With r²SCAN + a Boltzmann size-effect model, we obtain for delta-AuSn (P63/mmc) ((10-11) top surface, current in that plane and perpendicular to [-12-10], single crystal with fully diffuse surfaces) (remark: not checked against measurements; its bulk resistivity comes from a calculation that missed its lab check) a resistivity at 295 K for a film thickness of 5 nm of 23.2 uOhm cm, a resistivity at 295 K for a film thickness of 10 nm of 17.8 uOhm cm and a resistivity at 295 K for a film thickness of 20 nm of 15.1 uOhm cm.

With PBEsol, we obtain for the band of the rock of CH3 bonded to N (mixed with the antisymmetric N-C stretch of CH3 bonded to N; the 4th highest in wavenumber of 4 such; one mode per cell) at the reacting site before the step O-H* + O-SiMe2(NMe2)* → (O)2SiMe2* + HNMe2 (earlier: SiMe2(NMe2)2 binds at O-H and loses NMe2 as HNMe2) on a-SiO$_2$ surface at a coverage of 4.1 OH/nm² (slab model with a cell area of 1.5 nm²) (remark: such values missed their lab check in r2SCAN+rVV10; one small patch, and a learned potential made the glass) a vibrational frequency in the harmonic approximation of 1030 cm⁻¹.

With r2SCAN, we obtain for ZnO (P63mc) (wurtzite structure, in tension along [0001], other stresses relaxed) (remark: not checked against measurements) an ε$_{eng}$ at peak tensile stress of 16.6 %.

Calculations on the fourth transition state in the aqueous cleavage of the Si-N bond of Si(OH)3-NHSiF3 (a cluster model of silicon nitride) by HF with H3O⁺ (3 further explicit waters, etchant at 1 mol/L, its parts already together, associative path; at this point: Si-N breaks and H transfer) with B3LYP-D4/C-PCM yield an internuclear distance of the scissile Si–N bond to the leaving group of 2.363 Å and a magnitude of the unstable-mode frequency of 175 cm⁻¹.

With r²SCAN-D4/SMD//B3LYP-D4, we obtain for Si–Si bond rupture in aqueous medium with HF$_2$⁻ as the etching species (silicon represented by the cluster SiH$_2$(OH)–SiH(SiH$_3$)$_2$) (3 additional explicit H₂O, etchant at 1 mol L⁻¹, associative reaction path) (remark: this method missed its lab check) a Gibbs free energy of activation ΔG‡ at 25 °C for the greatest climb from the reactants or any previously reached minimum of 45.7 kJ/mol and a log10 k (Eyring, per bond, k in s⁻¹, 25 °C, 1 M etchant) of 4.8.

Calculations on an H atom (neighbours Ga at 1.58 Å (which has 3 O); nearest O at 2.54 and 2.59 Å) at an O vacancy holding two H (charge +1; as one H on metal and a hydroxyl; the missing O was bonded to 3 Ga; nearest metals Ga at 2.0 Å, Ga at 2.2 Å, Ga at 2.6 Å, Ga at 2.7 Å and Ga at 2.9 Å) in amorphous Ga$_2$O$_3$ (a-Ga$_2$O$_3$) with r2SCAN (remark: not checked against measurements; a learned potential made the glass; this form is never the stable one in HSE06) yield a ¹H a$_{iso}$ of 21.7 MHz, an A$_{min}$(¹H) (hyperfine principal value of smallest magnitude) of 19.7 MHz, a principal value of A(¹H) with the second-largest magnitude of 19.8 MHz and a ¹H HFCC (largest-magnitude principal component) of 25.6 MHz.

With HSE06, we obtain for antimony incorporated on the aluminum sublattice (SbAl) in B3 aluminum monophosphide (Δμ$_i$ = 0 for all elements, relative to the elemental phases) (remark: not checked against measurements) a formation energy for E$_F$ in the middle of the band gap of 2.88 eV, a lowest-formation-energy charge state at midgap of 2 e, an E$_f$(q = +2, E$_F$ = E$_{VBM}$) of 0.60 eV, an E$_f$(q = +1, E$_F$ = E$_{VBM}$) of 1.87 eV and an E$_f$(q = 0, E$_F$ = E$_{VBM}$) of 3.55 eV.

Calculations on the Nb–In pair (neutral atoms, isolated) (lowest state found, head-on (180° c.m. scattering), c.m. energies) with scalar-relativistic CCSD(T) (remark: not checked against measurements; less sure, as one determinant describes the pair poorly) yield a minimum internuclear distance at a collision energy of 10 eV of 1.772 Å.

Calculations on the Cu⁻ + OAc channel in DEA to Cu(OAc) in the gas phase with r²SCAN-D4//ωB97X-D3(BJ) (remark: not checked against measurements) yield a 0 K thermochemical threshold energy of 1.90 eV.

With r2SCAN, we obtain for palladium incorporated on the hafnium sublattice (PdHf) in baddeleyite-type hafnium dioxide (overall spin moment 0 μB when the defect charge is -2, 1 μB when it is -3) (remark: this method missed its lab check) an E(2-/3-) - E$_{VBM}$ of 3.65 eV and an E$_{CBM}$ - E(2-/3-) of 0.93 eV.

Calculations on the gas-phase dissociative ionization e⁻ + Ru(MeCp)H → RuH + MeCp⁺ + 2 e⁻ with r²SCAN-D4//ωB97X-D3(BJ) (remark: not checked against measurements; a ground state's spin is unsure) yield a 0 K thermochemical threshold energy of 11.50 eV.

In the lab, VRh3 (Pm-3m) shows a = 3.784 Å (γ′, Cu3Au type). With r2SCAN, we obtain for VRh3 (Pm-3m) a unit-cell edge length a of 3.7742 Å.

Calculations on the gas-phase ion-pair formation e⁻ + Fe(chd)(CO)2 → Fe(chd)(CO)⁻ + CO⁺ + e⁻ (chd: 1,3-cyclohexadiene) with ωB97M-V//ωB97X-D3(BJ) (remark: not checked against measurements; the double hybrid and the other functionals disagree; a ground state's spin is unsure) yield a 0 K thermochemical threshold energy of 14.53 eV.

Calculations on aluminum at an interstitial site (Al$_{i}$) in cubic zirconium(III) nitride (Fm$\bar{3}$m) with PBEsol on r²SCAN geometries (remark: not checked against measurements) yield a dissolution energy of Al, referenced to bulk Al of 8.14 eV.

With PBE0-D3(BJ)//ωB97X-D3(BJ), we obtain for fragmentation of a free Mo(PF$_3$) molecule into Mo⁺ + PF$_3$⁻ by inelastic electron scattering (remark: not checked against measurements; a ground state's spin is unsure) a 0 K thermochemical threshold energy of 7.58 eV.

With r²SCAN-D4//ωB97X-D3(BJ), we obtain for the gas-phase dissociative ionization e⁻ + WO2(OEt)2 → WO(OEt)2⁺ + O + 2 e⁻ (remark: not checked against measurements) a 0 K thermochemical threshold energy of 14.10 eV.

Calculations on the gas-phase dissociation RhCp(C2Me2)(CO) → RhCp(CO) + MeC≡CMe (C2Me2: 2-butyne) with ωB97M-V//ωB97X-D3(BJ) (remark: not checked against measurements; a ground state's spin is unsure) yield a 0 K bond dissociation energy of 1.75 eV.

With r²SCAN ΔSCF on r²SCAN+rVV10 geometries, we obtain for a C atom (bonded to 3 H and N; one of 4 alike) of intact adsorbed SiMe2(NMe2)2 on bare TiN(100) (coverage 0.86 per nm²) (remark: its lab check passed, but had no case like this; the hole is probably overscreened in this small cell) a C 1s core-electron binding energy (CEBE) from E$_F$ on a scale anchored to one measured line of 287.17 eV.

Calculations on dissociation of adsorbed TaBr$_5$ into TaBr$_4$* and Br* on Si-terminated TaSi$_2$(10$\bar{1}$2) with RPBE//rev-vdW-DF2 yield an E$_a$ from the adsorbed reactant of 0.32 eV and an apparent activation energy relative to the gas-phase reactant of -0.01 eV.

With transition-state theory on optB88-vdW//r²SCAN+rVV10, we obtain for the reaction [C4H9S]* + Ru(C6H6)(chd) → [C4H9S]Ru(C6H6)* + chd (Ru(C6H6)(chd) = (benzene)(1,3-cyclohexadiene)ruthenium) at a full inhibitor layer of butanethiol (bound by BuSH → C4H9S* + ½ H2; 5.7 per nm²), less one molecule per cell, on Ru(0001) (clean surface) (10 Pa gas pressure, 1.57 nm² cell) (remark: not checked against measurements; from a constrained structure, not a true saddle; the final products' energy is unknown; with estimated vibrations) a log10 of the net turnover frequency in s⁻¹ at 150 °C, neglecting competing reactions of -36.8, a log10 of the net turnover frequency in s⁻¹ at 250 °C, neglecting competing reactions of -30.0 and a log10 of the net turnover frequency in s⁻¹ at 350 °C, neglecting competing reactions of -25.4.

Calculations on gaseous Ru(iPrCp)⁺ (cation of: (isopropylcyclopentadienyl)ruthenium) with ωB97M-V//ωB97X-D3(BJ) yield a ground-state multiplicity of 1.

Calculations on the acid–base equilibrium C$_6$H$_7$O$_7$⁻ ⇌ H⁺ + C$_6$H$_6$O$_7$²⁻ in aqueous medium (ligand, in any protonation state: citrate) with PBE0-D3(BJ)/SMD//B3LYP-D4 with no outer waters and a literature proton hydration energy (remark: the same calculation in ωB97M-V/SMD missed its lab check; the method's mean absolute error on like measurements is 3.8 log units) yield a pKa (25 °C) of 3.7.

With a collision-limit estimate on CCSD(T)//PBE0-D3(BJ), we obtain for the gas-phase reaction [Ba(NMe2)2]2 → 2 Ba(NMe2)2 (remark: not checked against measurements) an upper limit of log10 k∞ (k∞ in s⁻¹) at 200 °C of -5.6, an upper limit of log10 k∞ (k∞ in s⁻¹) at 300 °C of -1.3 and an upper limit of log10 k∞ (k∞ in s⁻¹) at 400 °C of 1.7.

With ωB97M-V/SMD//B3LYP-D4, we obtain for the oxidative attack of H$_2$O$_2$ in water on the Si–Si bond of Si(OH)$_2$-Si at a (100)-type edge of the hydrogen-terminated Si10 cage model of silicon (1 M etchant, 3 extra explicit solvent waters, competing path to the lowest found, oxidation in multiple steps) (remark: this method missed its lab check) a Gibbs free energy of activation ΔG‡ at 25 °C for the greatest climb from the reactants or any previously reached minimum of 86.9 kJ/mol.

Calculations on Sn substituting for C at an undissociated 60° dislocation in cubic carbon (Fd$\bar{3}$m) (Burgers vector 1/2⟨110⟩, line along ⟨110⟩, glide plane (111), core structure: glide set, with a 5/7 ring and its core atoms paired along the line, one defect per 10.1 Å of line) with dielectric-dependent r²SCAN hybrid on r²SCAN geometries (remark: the same calculation in r2SCAN missed its lab check in Si) yield a dislocation binding energy of the defect with charge 0, positive if attractive of 7.94 eV.

Calculations on silver incorporated on the aluminum sublattice (AgAl) in w-aluminium nitride with DD-RSH-CAM yield a distance between Ag and its nearest neighbor N in the +4 charge state of 2.14 Å, an Ag displacement from the ideal lattice site, charge state +4 of 0.76 Å, a distance between Ag and its nearest neighbor N in the +1 charge state of 2.15 Å, an Ag displacement from the ideal lattice site, charge state +1 of 0.01 Å, a distance between Ag and its nearest neighbor N in the 0 charge state of 2.14 Å and an Ag displacement from the ideal lattice site, charge state 0 of 0.07 Å.

With r²SCAN-D4//ωB97X-D3(BJ), we obtain for the removal of OH from gaseous TaF$_3$(OH) to leave TaF$_3$ (remark: not checked against measurements) a 0 K bond dissociation energy of 4.93 eV.

With DD-RSH-CAM, we obtain for indium incorporated on the cerium sublattice (InCe) in ceria (cerium(IV) oxide) (Fm$\bar{3}$m) (remark: r2SCAN misplaces the host's 4f levels; this method missed its lab check) an E(2+/+) - E$_{VBM}$ of 1.45 eV, an E$_{CBM}$ - E(2+/+) of 3.68 eV, an E(+/-) - E$_{VBM}$ of 1.91 eV and an E$_{CBM}$ - E(+/-) of 3.22 eV.

Calculations on a C atom (in C4H13AlN; bonded to 3 H and N; one of 2 alike) of reacted AlH3(NEtMe2) (split into C4H13AlN (on Cu) and H (on Cu)) on bare Cu(111) (coverage 1.14 per nm²) with r²SCAN+rVV10 (remark: other products may be lower) yield a length of the C–H bond of 1.09 Å, a length of the C–N bond of 1.49 Å and a perpendicular height above the outermost heavy atom of the adsorbate-free substrate of 3.6 Å.

Calculations on 3C-SiC (space group F-43m) with 0.926% of the Si atoms replaced by P (4.5×10²⁰ cm⁻³) (without spin-orbit coupling, periodic arrangement of neutral dopant atoms, undoped bulk r2SCAN cell dimensions) with r2SCAN (remark: not checked against measurements) yield a penetration of the Fermi level into the conduction band of the impurity-free host with as many electrons in a uniform positive background of 0.305 eV.

Calculations on an isolated slab with 6 metal-atom layers built from bulk ferroelectric Pca21 ZrO$_2$ in the (001) orientation ([001] polar axis, 1 N per 27 Å² cell replacing O on the positive side, each paired with one H⁺ added to the negative side) with PBEsol on r²SCAN+rVV10 geometries (remark: not checked against measurements; sensitive to the arrangement of H) yield a vacuum-level shift on going from the negatively to the positively polarised face of 1.23 eV.

With RPBE//rev-vdW-DF2, we obtain for an adsorbate layer of SiCl on Mo$_3$Si(110) with Si termination (periodic surface cell of 1.35 square nanometres) (remark: not checked against measurements) a ΔE$_f$ per adsorbate at θ = 9.6 nm⁻² (ref. SiH$_4$(g), HCl(g), H$_2$(g)) of -0.50 eV and a ΔE$_f$ per adsorbate at θ = 11.8 nm⁻² (ref. SiH$_4$(g), HCl(g), H$_2$(g)) of -0.21 eV.